Simulation summary

| compound | system | theory | remark | change in enthalpy on reaction, ΔH, at 298 K [eV] |
|---|---|---|---|---|
| reaction Rh(MeCp)(chd)(g) + 15/2 H2(g) → Rh(s) + C6H6(g) + 6 CH4(g) | chd: 1,3-cyclohexadiene | ωB97M(2) with measured sublimation enthalpies | the same calculation in ωB97M-V missed its lab check | -5.86 |